Computed values

YAG (Al5O12Y3) [No. 230], Mo_i, Δμi = 0 for all elements, relative to the elemental phases; HSE06 hybrid DFT (remark: a lower state may be missing; a hybrid suits this metal reservoir poorly; not checked against measurements); defect formation energy ΔHD,q (q = +1, EF = EV): 4.49 eV; defect formation energy ΔHD,q (q = 0, EF = EV): 9.73 eV
ZnTe [F-43m], N on Te's site, in the growth that favours it most, with chemical potentials relative to the elements of -1.03 eV for N and -1.07 eV for Te; r2SCAN+rVV10 with HSE06 band edges + a hydrogenic model with r2SCAN's band mass (remark: not checked against measurements); defect formation energy ΔHD,q (q = 0, EF = EV): 2.77 eV
HfO2 [No. 29], Si_Hf, dopant-favourable growth limit, (Δμ_Si, Δμ_Hf) = (0, -1.99) eV with respect to the elements; r2SCAN with HSE06 band edges (remark: not checked against measurements); defect formation energy ΔHD,q (q = 0, EF = EV): 2.86 eV; defect formation energy ΔHD,q (q = -1, EF = EV): 7.62 eV; defect formation energy ΔHD,q (q = -2, EF = EV): 12.64 eV; defect formation energy at mid-gap: 2.86 eV
Ge, Ir_Ge, dopant-favourable growth limit, (Δμ_Ir, Δμ_Ge) = (-0.8, 0) eV with respect to the elements; r2SCAN with HSE06 band edges (remark: an unsure finite-size correction; not checked against measurements); defect formation energy ΔHD,q (q = +1, EF = EV): 1.51 eV; defect formation energy ΔHD,q (q = 0, EF = EV): 1.64 eV; defect formation energy ΔHD,q (q = -1, EF = EV): 2.08 eV; defect formation energy ΔHD,q (q = -2, EF = EV): 2.96 eV; defect formation energy at mid-gap: 1.64 eV
FeSi-type RuSi, Cu_i, at the chemical-potential limit giving the lowest formation energy, Δμ(Cu) = 0 eV (elemental reference); r2SCAN with HSE06 band edges (remark: an unsure finite-size correction; a lower state may be missing; the defect may not keep this charge in a larger cell; not checked against measurements); defect formation energy ΔHD,q (q = -1, EF = EV): 4.46 eV
B-O5Ta2, W_Ta, Δμi = 0 for all elements, relative to the elemental phases; HSE06 hybrid DFT (remark: a hybrid suits this metal reservoir poorly; not checked against measurements); defect formation energy ΔHD,q (q = -3, EF = EV): 16.91 eV
Al7BN8 [No. 8], C_Al, ordered alloy, 4b site with 4 N nearest neighbors at an average distance of 1.90 Å, under the growth conditions most favorable for the defect, Δμ_C = 0 eV and Δμ_Al = -2.23 eV relative to the elemental phases; r2SCAN with HSE06 band edges (remark: the host itself is unstable; the chemical potentials are unsure; not checked against measurements); defect formation energy ΔHD,q (q = +1, EF = EV): 0.96 eV; defect formation energy ΔHD,q (q = -1, EF = EV): 7.97 eV; defect formation energy at mid-gap: 3.51 eV
O2Zr [No. 137], Ti_i, at the chemical-potential limit giving the lowest formation energy, Δμ(Ti) = -0.32 eV (elemental reference); r2SCAN with HSE06 band edges (remark: a lower state may be missing; not checked against measurements); defect formation energy ΔHD,q (q = +3, EF = EV): -9.23 eV; defect formation energy ΔHD,q (q = +2, EF = EV): -5.92 eV; defect formation energy ΔHD,q (q = +1, EF = EV): -1.88 eV; defect formation energy ΔHD,q (q = 0, EF = EV): 2.34 eV
MgO, Pt_Mg, dopant-favourable growth limit, (Δμ_Pt, Δμ_Mg) = (0, -4.83) eV with respect to the elements; r2SCAN with HSE06 band edges (remark: not checked against measurements); defect formation energy ΔHD,q (q = +2, EF = EV): -3.37 eV; defect formation energy ΔHD,q (q = +1, EF = EV): -0.64 eV; defect formation energy ΔHD,q (q = 0, EF = EV): 2.70 eV; defect formation energy ΔHD,q (q = -1, EF = EV): 7.69 eV; defect formation energy ΔHD,q (q = -2, EF = EV): 13.20 eV; defect formation energy at mid-gap: 2.63 eV
zinc-blende GeSi [No. 216], As_Si, dopant-favourable growth limit, (Δμ_As, Δμ_Si) = (-0.24, 0) eV with respect to the elements; r2SCAN with HSE06 band edges (remark: not checked against measurements); defect formation energy ΔHD,q (q = +1, EF = EV): 0.03 eV; defect formation energy at mid-gap: 0.58 eV
OZn, Ag_i, at the chemical-potential limit giving the lowest formation energy, Δμ(Ag) = 0 eV (elemental reference); r2SCAN with HSE06 band edges (remark: a lower state may be missing; not checked against measurements); defect formation energy ΔHD,q (q = +1, EF = EV): 1.70 eV; defect formation energy at mid-gap: 2.97 eV
alpha-N4Si3 [No. 159], vanadium substitutional on silicon, 6c Wyckoff site, 4-fold coordinated by nitrogen at 1.74 Å on average, optimal growth conditions for incorporation, vanadium and silicon chemical potentials of -1.68 and -1.6 eV relative to the pure elements; r2SCAN with HSE06 band edges (remark: not checked against measurements); defect formation energy ΔHD,q (q = +1, EF = EV): -0.18 eV; defect formation energy ΔHD,q (q = 0, EF = EV): 1.65 eV; defect formation energy ΔHD,q (q = -1, EF = EV): 4.72 eV; defect formation energy ΔHD,q (q = -2, EF = EV): 10.47 eV; defect formation energy at mid-gap: 1.65 eV
sapphire (Al2O3), W_i, at the chemical-potential limit giving the lowest formation energy, Δμ(W) = 0 eV (elemental reference); r2SCAN with HSE06 band edges (remark: a lower state may be missing; not checked against measurements); defect formation energy ΔHD,q (q = +2, EF = EV): 2.19 eV; defect formation energy ΔHD,q (q = +1, EF = EV): 7.72 eV; defect formation energy ΔHD,q (q = 0, EF = EV): 14.03 eV; defect formation energy ΔHD,q (q = -1, EF = EV): 21.49 eV; defect formation energy ΔHD,q (q = -2, EF = EV): 28.47 eV
AlSb, P_Sb, dopant-favourable growth limit, (Δμ_P, Δμ_Sb) = (-1.46, -0.48) eV with respect to the elements; r2SCAN+rVV10 with HSE06 band edges (remark: the defect may not keep this charge in a larger cell; not checked against measurements); defect formation energy ΔHD,q (q = -1, EF = EV): 2.51 eV; defect formation energy ΔHD,q (q = -2, EF = EV): 4.91 eV
4H-SiC [P63mc], interstitial As, in the growth that favours it most, with chemical potentials relative to the elements of 0 eV for As; r2SCAN with HSE06 band edges (remark: a lower state may be missing; an unsure finite-size correction; not checked against measurements); defect formation energy ΔHD,q (q = +4, EF = EV): 5.84 eV
O6Pb2TiZr [No. 160], Ru_Ti, dopant-favourable growth limit, (Δμ_Ru, Δμ_Ti) = (0, -6.58) eV with respect to the elements; r2SCAN with HSE06 band edges (remark: not checked against measurements); defect formation energy ΔHD,q (q = -2, EF = EV): 5.50 eV; defect formation energy ΔHD,q (q = -3, EF = EV): 10.11 eV; defect formation energy ΔHD,q (q = -4, EF = EV): 13.32 eV; defect formation energy at mid-gap: 0.46 eV
YAl3N4 [Cm], Ga on Y's site, an ordered alloy, in the growth that favours it most, with chemical potentials relative to the elements of 0 eV for Ga and -2.62 eV for Y; r2SCAN with HSE06 band edges (remark: the host itself is unstable; the chemical potentials are unsure; not checked against measurements); defect formation energy ΔHD,q (q = +2, EF = EV): -2.62 eV; defect formation energy ΔHD,q (q = 0, EF = EV): -2.12 eV; defect formation energy at mid-gap: -2.12 eV
α-quartz GeO2, Ti_i, at the chemical-potential limit giving the lowest formation energy, Δμ(Ti) = -4.72 eV (elemental reference); r2SCAN with HSE06 band edges (remark: a lower state may be missing; not checked against measurements); defect formation energy ΔHD,q (q = +2, EF = EV): -4.44 eV; defect formation energy ΔHD,q (q = +1, EF = EV): -0.63 eV; defect formation energy ΔHD,q (q = 0, EF = EV): 3.18 eV; defect formation energy at mid-gap: 1.05 eV
tetragonal BaO3Ti, Zn_Ba, dopant-favourable growth limit, (Δμ_Zn, Δμ_Ba) = (-2.18, -5.78) eV with respect to the elements; r2SCAN with HSE06 band edges (remark: the perfect host is probably unstable at 0 K; not checked against measurements); defect formation energy ΔHD,q (q = 0, EF = EV): 1.54 eV; defect formation energy at mid-gap: 1.54 eV
diamond cubic Si [Fd-3m], interstitial Mg, in the growth that favours it most, with chemical potentials relative to the elements of -0.31 eV for Mg; r2SCAN with HSE06 band edges + a hydrogenic model with r2SCAN's band mass (remark: a lower state may be missing; not checked against measurements); defect formation energy ΔHD,q (q = +1, EF = EV): 2.09 eV; defect formation energy ΔHD,q (q = 0, EF = EV): 3.20 eV
GaInO4Zn [No. 160], Si_Zn, dopant-favourable growth limit, (Δμ_Si, Δμ_Zn) = (-3.15, -0.21) eV with respect to the elements; r2SCAN with HSE06 band edges (remark: not checked against measurements); defect formation energy ΔHD,q (q = +2, EF = EV): -5.21 eV; defect formation energy at mid-gap: -2.18 eV
B-Nb2O5 [C2/c], interstitial B, in the growth that favours it most, with chemical potentials relative to the elements of -1.87 eV for B; r2SCAN with HSE06 band edges + a polaron self-interaction correction (remark: a lower state may be missing; not checked against measurements); defect formation energy ΔHD,q (q = +2, EF = EV): -5.56 eV
HfO4Zr [No. 2], C_O, chemically ordered alloy, 2i lattice site, neighbour shell of 1 Hf, 2 Zr and 1 O with mean radius 2.20 Å, atoms exchanged with the pure elemental phases; HSE06 hybrid DFT (remark: an unsure finite-size correction; not checked against measurements); defect formation energy ΔHD,q (q = +6, EF = EV): -7.21 eV
CuAu-ordered GaAlAs2 [P-4m2], Mg on Al's site, an ordered alloy, in the growth that favours it most, with chemical potentials relative to the elements of -1.28 eV for Mg and -1.19 eV for Al; r2SCAN with HSE06 band edges (remark: not checked against measurements); defect formation energy ΔHD,q (q = -1, EF = EV): 1.31 eV; defect formation energy at mid-gap: 0.39 eV
O3W [No. 14], As_O, Wyckoff site 4e with 2 W neighbors at an average distance of 1.91 Å, under the growth conditions most favorable to the defect, Δμ_As = 0 eV and Δμ_O = -2.3 eV relative to the elemental phases; r2SCAN with HSE06 band edges (remark: a lower state may be missing; an unsure finite-size correction; not checked against measurements); defect formation energy ΔHD,q (q = +5, EF = EV): -10.95 eV
GaP, Cr_i, at the chemical-potential limit giving the lowest formation energy, Δμ(Cr) = -0.14 eV (elemental reference); r2SCAN with HSE06 band edges (remark: a lower state may be missing; the defect may not keep this charge in a larger cell; not checked against measurements); defect formation energy ΔHD,q (q = -2, EF = EV): 8.43 eV
c-In2O3, Ru_i, Δμi = 0 for all elements, relative to the elemental phases; HSE06 hybrid DFT (remark: a lower state may be missing; an unsure finite-size correction; a hybrid suits this metal reservoir poorly; not checked against measurements); defect formation energy ΔHD,q (q = +5, EF = EV): -3.94 eV
molybdenite (MoS2) [No. 194], Ag_Mo, dopant-favourable growth limit, (Δμ_Ag, Δμ_Mo) = (-0.12, -2.82) eV with respect to the elements; r2SCAN+rVV10 with HSE06 band edges (remark: the defect may not keep this charge in a larger cell; not checked against measurements); defect formation energy ΔHD,q (q = -4, EF = EV): 9.70 eV
α-Sb2Te3, Zn_Sb, dopant-favourable growth limit, (Δμ_Zn, Δμ_Sb) = (-1.07, -0.33) eV with respect to the elements; r2SCAN+rVV10 with HSE06 band edges (remark: an unsure finite-size correction; not checked against measurements); defect formation energy ΔHD,q (q = -1, EF = EV): 0.50 eV; defect formation energy at mid-gap: 0.29 eV
cubic SrTiO3 [Pm-3m], Ru on Sr's site, with the pure elements as reservoirs; HSE06 hybrid DFT (remark: a hybrid suits this metal reservoir poorly; not checked against measurements); defect formation energy ΔHD,q (q = -1, EF = EV): 10.14 eV; defect formation energy ΔHD,q (q = -2, EF = EV): 13.43 eV
wurtzite CdS, P_Cd, for atomic reservoirs at Δμ(P) = 0 eV and Δμ(Cd) = 0 eV, zero being the pure element; r2SCAN+rVV10 with HSE06 band edges (remark: not checked against measurements); defect formation energy ΔHD,q (q = +2, EF = EV): 1.13 eV; defect formation energy ΔHD,q (q = +1, EF = EV): 1.81 eV; defect formation energy at mid-gap: 2.93 eV
anatase TiO2 [I41/amd], interstitial Na, in the growth that favours it most, with chemical potentials relative to the elements of -1.44 eV for Na; r2SCAN with HSE06 band edges (remark: a lower state may be missing; not checked against measurements); defect formation energy ΔHD,q (q = +1, EF = EV): -1.97 eV; defect formation energy at mid-gap: -0.15 eV